DFT results

HSE06 on r2SCAN+rVV10 geometries run on tetragonal (P42/nmc) HfO2 with Sr on 6.25% of the cation sites and compensating vacancies on 3.12% of the O sites, with the dopants filling adjacent cation planes in turn, normal to the polar phase's b axis, stress-free, Hf30Sr2O62 cell (remark: the same calculation in r2SCAN+rVV10 missed its lab check; the tetragonal cell is distorted, and is tetragonal only on average) finished: ΔE vs. Pca2_1 = -14.8 meV per formula unit
ωB97X-D3(BJ) run on gaseous Ru(OOH)Cp(CO)2 finished: electric dipole moment = 3.50 D
r2SCAN run on asymmetric coincidence boundary in fcc Cu (Σ27, 35.4°, (1 -4 1)∥(-11 -4 5)) with an C interstitial, site ranked 47 of 65 from the most stable by a learned potential, 1.23 solute atoms per nm² (remark: not checked against measurements) finished: ΔE_seg (reference: solute at its most stable site in bulk Cu, negative = favourable) = -0.32 eV
r2SCAN run on H interstitial near the amorphous HfO2/amorphous SiO2 interface, 5.5 Å into the amorphous HfO2 from interface 2, bonded to 1 O at charge +2, bonded to 3 Hf at charge -1 (remark: one site in one model; shallow levels aren't counted) finished: equilibrium charge state for E_F = E_VBM of a-HfO2 = 1 e, most stable charge state when E_F lies at the CBM of a-HfO2 = -1 e
PBEsol + defect scattering theory run on HfAl (space group Cmcm), off-center Cl on Hf's site (remark: not checked against measurements) finished: orientationally averaged specific residual resistivity (dilute limit) = 38.8 μΩ cm per at.%
transition-state theory on HSE06-D3(BJ)//r2SCAN+rVV10 run on Ge(100) (2×1) reconstructed surface with every dimer atom capped by one H, reaction Ge-H* + SiH3Cl → Ge-SiH2Cl* + H2, 1.28 nm² cell, gas at 10 Pa (remark: r2SCAN+rVV10 missed its lab check on sticking probabilities; with estimated vibrations) finished: base-10 logarithm of the unimolecular rate constant from the adsorbed state in s⁻¹ at 250 °C = -5.9
detailed balance with unit sticking on rev-vdW-DF2 run on CO2 adsorbed on Ru(10-11) (remark: this method missed its lab check on binding energies) finished: log₁₀ of the desorption rate coefficient in s⁻¹ at 200 °C = 7.4, log₁₀ of the desorption rate coefficient in s⁻¹ at 300 °C = 9.0, log₁₀ of the desorption rate coefficient in s⁻¹ at 400 °C = 10.1
RPBE on r2SCAN+rVV10 geometries run on Y on free-standing graphene with a quadruple vacancy formed by removing one C and its three nearest neighbours (remark: the same calculation in r2SCAN+rVV10 missed its lab check) finished: binding energy at the most stable site, relative to the free atom (positive = bound) = 4.16 eV, transition-state energy for penetration relative to the free atom = -3.55 eV, most favourable site energy, adatom on the perfect sheet taken as zero = -3.21 eV, energy of the penetration transition state referenced to the adatom on the pristine sheet = -2.60 eV
r2SCAN+rVV10 run on fluorinated (-111) surface of monoclinic HfO2 with 18.3 F atoms per nm², ligand transfer F* + GeCl4 → Cl* + GeFCl3, which hands Cl to a top Hf atom (originally bonded to 5 F and 3 O), 1.31 nm² cell (remark: the starting site has a lower form; the surface is metastable, as it has a lower form) finished: Bader charge of the reacting Hf atom at the transition state = 2.80 e, Bader charge of the reacting F atom at the transition state = -0.74 e, Bader charge of the reacting Ge atom at the transition state = 2.09 e, Bader charge of the reacting Cl atom at the transition state = -0.60 e
r2SCAN run on amorphous InGaZnO4 generated with a cooling rate of 270 K/ps, metal with a share of the trapped electrons at interstitial H (charge -1; with two electrons trapped on metals) (remark: such values missed their lab check; a learned potential made the glass; most sites may ionize in a larger cell; some sites include a lasting rearrangement of the glass; most sites are probably less stable than at charge +1) finished: absolute ⁶⁷Zn C_Q (mean of 7 sites where that metal is Zn) = 21.2 MHz, smallest magnitude of C_Q = e²qQ/h for ⁶⁷Zn among 7 sites where the species is Zn = 10.4 MHz, unsigned ⁶⁷Zn QCC (C_Q), max. over 7 Zn sites = 29.0 MHz, 1σ width of the distribution of zinc-67 quadrupolar coupling (C_Q) magnitudes over 7 Zn sites = 6.2 MHz
RPBE ΔSCF on r2SCAN+rVV10 geometries run on adsorbate-free Ir(111), Cl atom (bonded to B, and to Ir of the surface; one of 2 alike) of intact adsorbed BCl3, coverage 0.98 per nm² (remark: not checked against measurements; at best metastable, as a reacted form is lower) finished: Cl 2p3/2 core-level shift (CLS) from Cl bound to B in gas-phase BCl3 after conversion to the vacuum scale by adding the adsorbate-free surface's work function = -2.70 eV
HSE06 (relaxed in HSE06) run on an interstitial H2 molecule in amorphous Ga-Zn oxide (Ga:Zn = 2:1), mean over sites beside voids, Fermi level at the conduction band minimum, against H2 gas (remark: a learned potential made the glass; not checked against measurements) finished: defect formation energy ΔE_f (charge state 0, H2 not dissociated) = 0.14 eV
ωB97M-V/C-PCM//B3LYP-D4 run on the aqueous cleavage of the Si-O bond of Si(C3H7)(OH)2-OSiH3 (a cluster model of a low-k film or a silane's monolayer) by OH⁻, 3 further explicit waters, etchant at 1 mol/L, associative path (remark: this method missed its lab check; the change with temperature is unreliable) finished: log10(k_Eyring/s⁻¹) per bond at 80 °C with 1 mol/L etchant = 4.7
harmonic transition-state theory on RPBE//rev-vdW-DF2 run on reaction cyclo[C(CCH2)CHCHCHCH]* → cyclo[C(C)CHCHCHCH]* + CH2* on Ni-terminated δ-Ni2Si(100) (axes b < a < c) finished: 200 °C forward rate constant, log10(k/s⁻¹) = -1.9, 300 °C forward rate constant, log10(k/s⁻¹) = 0.7, 400 °C forward rate constant, log10(k/s⁻¹) = 2.5, common logarithm of the rate constant of the back reaction in s⁻¹ per site, at 300 °C and unit coverages = 7.1, log10 of the reactive sticking coefficient at 300 °C = -6.9
HSE06 at r2SCAN's lattice run on w-aluminium nitride, H-N pair (H(i)–N(i)), charge 0, C1 symmetry, local vibrational mode: the 3rd highest of 4, mainly a stretch of N-N finished: ν_harm = 1166 cm-1
r2SCAN run on amorphous In-Ga-Zn-O (In:Ga:Zn = 1:3:2), Ga atom (bonded to 5 O; 3.97 Å from the defect) at interstitial H (charge +1; as a hydroxyl; nearest metals Zn at 2.4 Å, Zn at 2.5 Å, Ga at 2.6 Å, Zn at 2.7 Å and In at 2.7 Å) (remark: such values missed their lab check; a learned potential made the glass) finished: ⁷¹Ga C_Q = 12.5 MHz, asymmetry parameter of the nuclear quadrupole interaction = 0.17
harmonic transition-state theory on optB88-vdW//rev-vdW-DF2 run on surface decomposition of AlH2I* to AlH2* + I* on the Al termination of Al3Ti(110) (remark: the same calculation in rev-vdW-DF2 missed its lab check on barriers) finished: 200 °C forward rate constant, log10(k/s⁻¹) = 10.8, 300 °C forward rate constant, log10(k/s⁻¹) = 11.1, 400 °C forward rate constant, log10(k/s⁻¹) = 11.4, common logarithm of the rate constant of the back reaction in s⁻¹ per site, at 300 °C and unit coverages = 11.9, log10 of the reactive sticking coefficient at 300 °C = 0.0
B2GP-PLYP-D3(BJ)//ωB97X-D3(BJ) run on the gas-phase dissociative electron attachment e⁻ + SiMe3(OAc) → SiMe3 + OAc⁻ (remark: not checked against measurements) finished: thermochemical threshold at 0 K = 2.08 eV
HSE06-D3(BJ)//r2SCAN+rVV10 run on NH2/NH-terminated a-Si3N4 (4.3 NH2 nm⁻², 4.3 NH nm⁻²), etch step (*N)3Si(NH2) + HF(g) → (*N)3SiF + NH3(g) (HF replacing NH2, with a neighbouring group of the surface as the proton's relay), at the Si that starts bonded to N at 1.73, N at 1.73, N at 1.79 and N at 1.79 Å, whose 1.73 Å bond breaks, 1.16 nm² cell (remark: its edge-sharing tetrahedra may be unusually reactive; one patch of a glass that a learned potential made; one site of one small amorphous model; the surface is metastable, as it has a lower form) finished: theoretical HOMO–LUMO gap of the thin slab after the step (including surface states, any gaseous product removed) = 4.73 eV, vacuum-referenced energy of the slab's highest occupied state after reaction and desorption of any volatile product = -5.72 eV, vacuum-referenced energy of the slab's lowest unoccupied state after reaction and desorption of any volatile product = -0.99 eV
optB88-vdW//rev-vdW-DF2 run on CH3NHCCH2(a) → CH2CNHCH2(a) + H(a) on the Rh(111) facet (remark: the same calculation in rev-vdW-DF2 missed its lab check) finished: activation barrier relative to the adsorbed reactant = 0.79 eV
ωB97M-V/C-PCM//B3LYP-D4 run on aqueous cleavage of the Si-N bond of SiF3-N(SiH3)2 (a cluster model of silicon nitride) by HO2⁻ (keeping its O-O bond), 3 further explicit waters, etchant at 1 mol/L, associative path (remark: this method missed its lab check) finished: Gibbs free energy of the reactant complex relative to the separated reactants at 25 °C = 24.9 kJ mol⁻¹, relative free energy ΔG of the adduct IM1 at 25 °C (separated reactants taken as zero) = -64.0 kJ mol⁻¹, ΔG of TS2 vs. separated reactants (Si–O formation, 25 °C) = -35.1 kJ mol⁻¹, relative Gibbs energy of the adduct INT2 (25 °C, separated reactants as zero) = -40.7 kJ mol⁻¹, G(TS3, 4 H transfers) − ΣG(isolated reactants) at 25 °C = 1.2 kJ mol⁻¹, free energy of adduct intermediate IM3 with respect to the isolated reactants at 25 °C = -59.3 kJ mol⁻¹
ωB97M-V//ωB97X-D3(BJ) run on dissociative electron attachment to gas-phase IrHF3 yielding H⁻ and IrF3 (remark: not checked against measurements) finished: thermochemical threshold at 0 K = 1.69 eV
LAK on r2SCAN geometries run on amorphous In-Ga-Zn-O (In:Ga:Zn = 5:1:6), O atom (bonded to 1 In, 1 Ga and 2 Zn; 3.41 Å from the defect) at an O vacancy holding one H (charge +1; as H on metal; the missing O was bonded to 2 In and 2 Zn; nearest metals Zn at 2.0 Å, In at 2.2 Å, Zn at 2.2 Å, In at 2.3 Å and Ga at 3.7 Å) (remark: such values missed their lab check; a learned potential made the glass) finished: ¹⁷O C_Q = 0.90 MHz
rev-vdW-DF2//r2SCAN+rVV10 run on clean Si(001)-2×1, reaction Ga (second layer) + Si (top layer) → Ga (top layer) + Si (second layer) (direct exchange between the top two layers; the two bonded atoms swap places directly, with no adatom or vacancy to help), 2.36 nm² cell (remark: not checked against measurements; a bare dimer is flat rather than buckled in some state; its electronic state is in doubt) finished: activation energy = 1.03 eV, reverse activation barrier E_a(rev) = 1.54 eV, maximum uphill energy along the reaction pathway, from any state to any later one = 1.03 eV
ωB97M-V//ωB97X-D3(BJ) run on gas-phase dissociation RuEt(CO)2⁺ → Ru(CO)2⁺ + C2H5 (remark: not checked against measurements) finished: dissociation energy at 0 K = 2.85 eV
optB86b-vdW run on parallel bilayer of PtSe2 on HfSe2 in AbC CaB stacking, sites lettered from the bottom, anions in capitals, strained to a common lattice (remark: not checked against measurements) finished: electrostatic potential difference (vacuum above minus vacuum below) = 78.7 mV
PBE0-D3(BJ)//ωB97X-D3(BJ) run on gas-phase ion-pair formation e⁻ + BHMeCl → BHMe⁺ + Cl⁻ + e⁻ (remark: not checked against measurements) finished: thermochemical threshold at 0 K = 8.85 eV
r2SCAN+rVV10 + transition-state theory with a kT/h prefactor run on regular Zn-O bond near the a-Al2O3/a-InGaZn4O7 interface, 0.2 Å into the amorphous Al2O3 from interface 1, total charge 0, reaction: Zn-O + H2 → Zn-H + H-O (remark: one path at one site in one model; not checked against measurements) finished: order of magnitude, log10(k/s⁻¹), of the forward rate with zero-point vibrational energy correction at 125 °C = -8.4, order of magnitude, log10(k/s⁻¹), of the forward rate with zero-point vibrational energy correction at 400 °C = 0.5, log10 of the ZPE-corrected reverse rate constant in s⁻¹ at 125 °C = 8.4, log10 of the ZPE-corrected reverse rate constant in s⁻¹ at 400 °C = 10.5
r2SCAN run on ferroelectric lithium metatantalate (space group No. 161), interstitial C finished: Q_Bader(C), q = +4 = 2.34 e, Q_Bader(C), q = +2 = 1.23 e, Q_Bader(C), q = 0 = 0.17 e, Q_Bader(C), q = -1 = -0.28 e, Q_Bader(C), q = -2 = -0.56 e
optB88-vdW//r2SCAN+rVV10 run on amorphous WO3 with 4.1 OH/nm² (model of the native oxide on W), reaction [C2H3O2]* + HfCl4 → Cl* + [C2H3O2]HfCl3 at a full inhibitor layer of acetic acid (bound by AcOH + OH* → C2H3O2* + H2O; 3.4 per nm²), less one molecule per cell,, 1.46 nm² cell (remark: not checked against measurements; a structure isn't fully relaxed; from a constrained structure, not a true saddle; one patch of a glass that a learned potential made) finished: ΔE‡ (from the adsorbed state) = 1.22 eV
HSE06 run on 4H-carborundum, Mg-H pair (Mg(Si)–H(i)), 4H polytype, charge +1, spin 1, on the quasi-cubic site of Si, about Cs symmetry, nucleus: Si with 4 C at 1.87 to 1.89 Å, 1.87 Å from the atom with the most spin, mean of 2 alike (remark: the isotropic part lacks core polarization) finished: weakest principal silicon-29 hyperfine coupling = 9.85 MHz, intermediate-magnitude principal value of the ²⁹Si hyperfine tensor = 12.1 MHz, ²⁹Si A-tensor eigenvalue of greatest magnitude = 12.3 MHz
harmonic transition-state theory on RPBE//rev-vdW-DF2 run on the reaction Al(CH3CH(CH2)CH3)2* + RuCl4* → Al(CH3CH(CH2)CH3)2Cl* + RuCl3* on Al-terminated RuAl(100) (remark: a bond is so stretched that an adsorbate may be little more than its pieces; the barrier may be too low, as DFT didn't follow the whole path) finished: common logarithm of the rate constant of the back reaction in s⁻¹ per site, at 300 °C and unit coverages = 0.1